DFT results

r²SCAN+rVV10 run on AgAl3Sb2Te2 [P-4m2, #115], (001) face finished: IP = 5.27 eV
HSE run on AgNb3O8 [C2/c] finished: calculated direct band gap = 3.22 eV, calculated band gap including spin-orbit coupling = 2.96 eV
r²SCAN run on Dy2Mn2O7 pyrochlore, (211) face finished: γ_surf = 1.97 J m-2
r²SCAN run on Ba-Al compound BaAl3 [Cmcm, #63], (131) face finished: work function = 3.45 eV
HSE run on Na3Y4AgSe6S2 [R-3m, #166] finished: calculated direct band gap = 2.92 eV, calculated band gap including spin-orbit coupling = 2.56 eV
GGA-PBEsol run on Zn3As2O6 [Pbam, #55] finished: magnetic moment per atom = 0.00 μB per atom
r²SCAN run on ilmenite-type ZnTiO3 finished: self-trapping energy E_ST for electrons = 0.51 eV, electron polaron level depth (E_CBM − ε_pol) = 1.30 eV, E_CBM − E_level for an electron self-trapped on titanium = 1.30 eV
HSE run on SrSi4O9 [P321, #150] finished: n-type Fermi surface complexity factor N_v*K* from HSE06 = 1, HSE06 electron effective mass along the lightest direction = 0.48 m_e, maximum eigenvalue of the electron effective mass tensor at the HSE06 level = 0.56 m_e, smallest HSE06 direct gap between the first and second conduction bands near the band edge = 0.76 eV, assured N_v*K* for electrons (HSE06) = 1, assured HSE06 electron DOS effective mass = 0.52 m_e
r²SCAN run on Ir-Zn-Ga-Al compound Ir6ZnGa4Al [Immm, #71] finished: bulk modulus B = 249 GPa
r²SCAN with independent particles and HSE06's gap, at long wavelengths run on magnesium cadmium oxide (Mg7Cd5O12) [P-3m1, #164], gap: HSE06, wavelength: 589, thickness: 500 finished: n(0) (IPA) = 1.99, long-wavelength birefringence in the independent-particle approximation = 0.052
r²SCAN+rVV10 run on Sb2Si2As8Te3Se3 [P1, #1] finished: magnetic moment per atom = 0.00 μB per atom
r²SCAN run on yttrium ruthenium silicide (YRuSi) [P4/nmm, #129] finished: mean atomic volume = 19.2 Å3/atom
r²SCAN run on ZrSiO [P4/nmm, #129] finished: formation energy from the elements = -1.94 eV per atom
r²SCAN+rVV10 run on Na2Y2Hg3 [P4/mmm] finished: elastic shear modulus = 15 GPa, tensile modulus = 37 GPa
GGA-PBEsol run on tantalum chromium germanide (Ta11CrGe24) [C222, #21] finished: mass density = 11.15 g cm⁻³, ΔE vs. competing phases = 16 meV/atom, DOS(E_F) = 0.39 per eV per atom
r²SCAN run on BaLaAu3 [Cmcm] finished: bulk modulus B = 57 GPa
r²SCAN+rVV10 run on Ga8RhO12F3 [P-3], (0001) surface finished: ionisation energy I at the semilocal level = 7.87 eV, electron affinity (semilocal DFT) = 5.85 eV
r²SCAN+rVV10 run on Ni-In compound NiIn4 [Cmce, #64], (001) face, spin-restricted finished: γ_surf = 0.66 J m-2
r²SCAN run on C14 Laves phase MgZn2, (11-22) face finished: γ_surf = 1.00 J m-2
r²SCAN run on Hf2RuAu [P4/nmm] finished: magnetic moment per atom = 0.00 μB per atom
r²SCAN+rVV10 run on calcium yttrium zirconium telluride (CaY2ZrTe6) [C2/m, #12] finished: bulk modulus B = 30 GPa
vdW-DF3-opt2 run on Li2(NH3)2AsH [C2, #5] finished: magnetic moment per atom = 0.00 μB per atom
r²SCAN run on Y-Ir compound Y23Ir20 [R-3m, #166] finished: elongation of the equilibrium crystal shape = 1, flatness of the Wulff construction = 1.41, percentage of total facet area from the dominant form in the equilibrium morphology = 38 %, weighted surface energy of the Wulff shape = 1.32 J m-2, formation energy of a 5 nm nanoparticle = -0.636 eV per atom, ECS sphericity = 0.89
r²SCAN run on CdInAlSnN4 [I-4, #82] finished: calculated energy band gap = 0.82 eV
r²SCAN run on lithium strontium bismuth telluride (LiSr4BiTe3) [Pbcm, #57], gap: HSE06, wavelength: 589, thickness: 500 finished: calculated Kane energy at the minimum direct band gap = 0.00 eV
r²SCAN run on Na-Pt-Cu-Ag compound Na2Pt2CuAg [C2/m, #12] finished: formation energy from the elements = -0.24 eV per atom
r²SCAN+rVV10 run on Pd-Pt-Bi compound Pd4Pt4Bi [I4/mmm, #139], (411) face finished: work function = 5.07 eV
r²SCAN+rVV10 run on cesium yttrium zirconium nitride (CsY2Zr3N6) [P-3m1, #164] finished: mean atomic volume = 14.5 Å3/atom
r²SCAN run on NaSiBO4 [P21/c] finished: mass density = 2.84 g cm⁻³, cohesive energy E_c = 6.02 eV per atom
r²SCAN run on Cu2ZnSiTe4 [Pc, #7] finished: mean atomic volume = 26.6 Å3/atom
r²SCAN run on barium mercury oxide (Ba2HgO3) [Immm, #71] finished: bulk modulus B = 72 GPa
r²SCAN run on Nb-Pd compound NbPd2 [Immm, #71] finished: mean atomic volume = 15.6 Å3/atom